Within r2SCAN meta-GGA, cleavage along the (101̄1) plane of SiO₂ (silica) (space group No. 152) (α-quartz, corrugated cleavage surfaces interlocking by 0.76 Å, both O-terminated) (remark: not checked against measurements; this cut was chosen for its relaxed work, and a flat one may break fewer bonds; the indices depend on the axes' setting, which may be turned 180° about c from the usual one) is found to have an ideal cleavage strength (rigid separation) of 46.3 GPa. Cleavage along the (111) plane of CdTe (cadmium telluride) (space group No. 216) (cleaved between atomic layers 2.84 Å apart, one surface Cd-terminated and the other Te-terminated) was studied in r2SCAN+rVV10 on r2SCAN geometries (remark: not checked against measurements), where its ideal cleavage strength (rigid separation, estimated at the opening where the r2SCAN stress peaks) equals 8.57 GPa. Cleavage along the (101̄1) plane of SiC (silicon carbide) (space group No. 186) (Si/C-terminated surface pair of 4H, formed by parting adjacent atomic layers originally 0.48 Å apart) was studied in r2SCAN+rVV10 on r2SCAN geometries (remark: not checked against measurements), where its ideal cleavage strength (rigid separation, estimated at the opening where the r2SCAN stress peaks) equals 65.9 GPa. Within r2SCAN+rVV10 on r2SCAN geometries, cleavage along the (311) plane of MgO (magnesium oxide) (space group No. 225) (cleaved between atomic layers 0.63 Å apart, one surface O-terminated and the other Mg-terminated) (remark: not checked against measurements) is found to have an ideal cleavage strength (rigid separation, estimated at the opening where the r2SCAN stress peaks) of 43.2 GPa.